DFT results

## Pd₂Ta₃ (I4/mmm), fixed V₃Pd₂ cell
HSE06 results
near-Fermi-level density of states (DOS, window half-width ≈ 0.2 eV): 0.462 states/eV per atom

## SrCa3S4 (P4/mmm), +1.5% uniaxial strain along [110]
vdW-DF2 results
remark: without LO-TO splitting
ω_max(Γ): 280 cm-1